Simulation summary

monoclinic Ti₆C₃N₂(110) (space group C2/m), film 8.7 angstroms in thickness by SG4 (remark: doubtful: it includes the strain energy of another functional's geometry) -> surface formation energy 3.00 J/m2
tetragonal Ag₉Cu(101) (space group P4/mmm), film 8.5 angstroms in thickness by r2SCAN -> surface formation energy 1.13 J/m2